DFT results

Formula & Space group & Case & Theory & Remark & Isotropic ¹¹⁹Sn hyperfine coupling a [MHz] & Axial ¹¹⁹Sn hyperfine coupling b (A∥ = a + 2b) [MHz] \\
\hline
rutile SnO$_{2}$ & P4$_{2}$/mnm & complex formed by an Al-on-Sn substitution and a Ga-on-Sn substitution, charge -1, spin 1/2, about Cs symmetry, nucleus: Sn with 6 O at 2.04 to 2.11 Å, 3.6 Å from the atom with the most spin & PBEsol on HSE06 geometries & the isotropic part lacks core polarization & 34.5 & -0.41 \\